Computed values

r2SCAN meta-GGA run on AcNi2Sn2 (space group Fddd) finished: net spin moment = 0.00 μB/atom
r2SCAN+rVV10 run on Li2SeO4 (space group P21/c) finished: net spin moment = 0.00 μB/atom
r2SCAN meta-GGA run on Mn2Mo3O8 (space group P63mc) finished: net spin moment = 0.00 μB/atom
r2SCAN meta-GGA run on Rb2Te3O7 (space group P-1) finished: net spin moment = 0.00 μB/atom
r2SCANh run on Zn4O(AsO4)2 (space group P21/c) finished: net spin moment = 0.00 μB/atom
r2SCAN meta-GGA run on Zr3In2N (space group P4132) (remark: the magnetic order is undecided) finished: net spin moment = 0.07 μB/atom
r2SCAN meta-GGA run on Ba3ZrF10 (space group Cmcm) finished: net spin moment = 0.00 μB/atom
r2SCAN meta-GGA run on Ni2FeGa (space group Fm-3m) finished: net spin moment = 0.94 μB/atom; vs observed: Ni2FeGa (orthorhombic martensite): saturation moment per atom = 0.792 μB (5 K)
r2SCAN+rVV10 run on Cs2SnTe2Se (space group C2/m) finished: net spin moment = 0.00 μB/atom
r2SCAN meta-GGA run on Zr4RuPd (space group P4/mmm) finished: net spin moment = 0.00 μB/atom
r2SCAN+rVV10 run on Pd3Se2 (space group R32) finished: net spin moment = 0.00 μB/atom
r2SCAN meta-GGA run on Y2PtSe (space group Cmcm) finished: net spin moment = 0.00 μB/atom
r2SCANh run on KTlBr4 (space group Pnna) finished: net spin moment = 0.00 μB/atom
r2SCAN meta-GGA run on Y3Ir3Al (space group Cmcm) finished: net spin moment = 0.00 μB/atom
r2SCAN meta-GGA run on Cu2HgSnSe2S2 (space group C2) finished: net spin moment = 0.00 μB/atom
r2SCAN+rVV10 run on MgCdTe2 (space group P-4m2) finished: net spin moment = 0.00 μB/atom